Calculated properties

- a-Al2O3-coated a-InGaZnO4, added N atom (bonded to 2 O at 1.22 to 1.23 Å and 1 Ga at 2.10 Å; 3.5 Å into the amorphous InGaZnO4 from the interface) at an O vacancy with added N (charge +5; 3.5 Å into the amorphous InGaZnO4 from the interface) in a stack: HSE (remark: one small model of the interface; includes a wider rearrangement of the stack; an unsure alignment; atoms move off their sites; the defect has rebonded away from its first site) intrinsic-atomic-orbital (IAO) charge of N (ground state) 0.39 e
- (100) germanium with a 2×1 dimer reconstruction and every dimer atom singly Br-terminated, etch step (*Ge)2GeBr2 → the surface without it + GeBr2(g) (GeBr2 leaving; once the site has reacted with 1 Br2), A_cell = 1.28 nm²: r2SCAN+rVV10 (remark: includes the strain of a crowded layer; its k-points omit Γ, so the gap may be too wide; one ligand starts as a bridge to another atom) highest occupied level of the slab (before the step, relative to vacuum) -5.96 eV, lowest unoccupied level of the slab (before the step, relative to vacuum) -4.90 eV
- (001)-oriented monoclinic P21/c Hf0.5Zr0.5O2 between two Ta-ended TaN(111) electrodes, short-circuited, 8 cation planes thick, ordered alloy, clamped to the polar phase's lattice, twofold axis a along the polar phase's long axis, rock-salt TaN strained to fit the film, abrupt single-domain model: PBEsol on r2SCAN+rVV10 geometries (remark: the same calculation in HSE06 missed its lab check; a band edge may be pinned at the Fermi level) electron barrier (mean of both interfaces) 0.28 eV, hole barrier (mean of both interfaces) 3.51 eV
- rhodium aluminide (RhAl) (space group Pm-3m), Co dopant on an Al site (CoAl): r²SCAN (remark: not checked against measurements) solution energy (against bulk Co and bulk Al) 1.98 eV
- ruthenium metal (Ru) (space group P63/mmc), Mn_Ru-H_i pair, cell with 96 lattice sites, defect–defect distance 4.48 Å, 1 bridging host atom, H 6-fold coordinated to Ru: PBEsol on rescaled r2SCAN geometries (remark: not checked against measurements; the functionals find different magnetic states) binding energy (positive if they attract) 0.024 eV
- hydroxylated monoclinic ZrO2(-111), with 4.5 bridging OH per nm², after adsorbing 0.8 HCl per nm², 1.33 nm² cell: HSE06//r2SCAN+rVV10 (remark: a rebuilt layer, which a real surface needn't reach) highest occupied level of the slab's upper half (relative to vacuum) -7.33 eV, lowest unoccupied level of the slab's upper half (relative to vacuum) -1.99 eV
- α-cristobalite SiO2(101) surface with 4.9 single silanol groups per nm², band of the Si-O stretch of OH bonded to Si (mixed with the motion of the slab's own bonds; bend of OH bonded to Si; the higher in wavenumber of 2 such; 5 modes per cell) at the reacting site before the step Sn-O-H* + HfCl4 → Sn-O-HfCl3* + HCl (earlier: SnCl4 binds at O-H and loses Cl as HCl, then H2O replaces the grafted group's Cl with OH, releasing HCl (three times)), 1.6 nm² per periodic cell: GGA-PBEsol (remark: not checked against measurements; rough, from few k-points) infrared intensity (per cell, summed over both in-plane directions) 470 km/mol
- gaseous GeBr3, name: tribromogermyl radical: binary-encounter-Bethe (BEB) theory on G0W0 levels//ωB97X-D3(BJ) (remark: not checked against measurements) electron-impact ionization rate coefficient (Maxwellian electrons, kT = 2 eV) 5.5e-16 m³/s, electron-impact ionization rate coefficient (Maxwellian electrons, kT = 3 eV) 4.5e-15 m³/s, electron-impact ionization rate coefficient (Maxwellian electrons, kT = 5 eV) 2.8e-14 m³/s, electron-impact ionization rate coefficient (Maxwellian electrons, kT = 10 eV) 1.3e-13 m³/s
- an O vacancy near the interface of HfO2 on Ga-terminated GaAs(001), 4.4 Å into the amorphous HfO2 from interface 2, the lower cation-terminated (001) face of GaAs against HfO2, at a site bonded to 3 Hf: r²SCAN (remark: one site in one model; one charge is only metastable; the same calculation in HSE06 missed its lab check) transition level above valence band of GaAs (+1/0) 1.53 eV
- the gas-phase ion-pair formation e⁻ + LaCl3(thf) → LaCl2(thf)⁺ + Cl⁻ + e⁻, thf: tetrahydrofuran: ωB97M-V//ωB97X-D3(BJ) (remark: not checked against measurements) thermochemical threshold energy at 0 K 6.92 eV
- amorphous Ga-Zn oxide (Ga:Zn = 1:5), Zn atom (bonded to 3 O and 1 H; to 4 O without the defect; 1.67 Å from the defect) at interstitial H (charge -1; as H on metal; nearest metals Zn at 1.6 Å, Zn at 1.7 Å, Ga at 3.3 Å, Zn at 3.4 Å and Zn at 3.5 Å): HSE06 on r2SCAN geometries (remark: such values missed their lab check; a learned potential made the glass; usually not the lowest form at this charge; includes a lasting rearrangement of the glass) quadrupole coupling C_Q of ⁶⁷Zn 27.9 MHz
- gas-phase dissociative electron attachment e⁻ + NbCl5(OMe2) → NbCl4(OMe2)⁻ + Cl: r2SCAN-D4//ωB97X-D3(BJ) (remark: not checked against measurements) thermochemical threshold energy at 0 K 1.04 eV
- Co/ML-WSe2 (single adatom) at 1.5% biaxial tension: GGA-PBEsol (remark: the same calculation in r2SCAN+rVV10 missed its lab check on metal adatoms; the adatom is metastable, as it's lower once it enters or rearranges the surface) adsorption energy from the free atom (negative if bound) -2.770 eV
- Cl dopant at the O site of amorphous In-Ga-O with cation ratio In:Ga = 1:5, O site, first coordination shell in the undefected structure: 2 Ga (1.85, 1.86 Å) + 1 In (2.18 Å): r²SCAN (remark: a learned potential made the glass; not checked against measurements; one site in one model) Fermi level, counted upwards from the conduction band minimum, at which the ion takes two electrons and parts into a neutral O vacancy and a distant ion (charge +1) 0.46 eV
- one C atom on free-standing monolayer h-BN with a Stone–Wales defect, binding site reached from the upper side, the two sides of the relaxed defect differing: r2SCAN+rVV10 (remark: bonds of the sheet break open; the atom heals the defect) net spin moment 0.00 μB, size of the largest atomic moment that opposes the main one (in its PAW sphere) 0.18 μB, size of the largest atomic moment (in its PAW sphere) 0.32 μB
- amorphous In-Zn oxide (In:Zn = 2:1), O atom (bonded to 3 In and 1 Zn; 3.51 Å from the defect) at an O vacancy holding two H (charge 0; as two H on metals; the missing O was bonded to 4 In; nearest metals In at 1.9 Å, In at 2.1 Å, In at 2.4 Å, In at 2.6 Å and In at 3.4 Å): r²SCAN (remark: such values missed their lab check; a learned potential made the glass) quadrupole coupling C_Q of ¹⁷O -2.39 MHz, field-gradient asymmetry η 0.73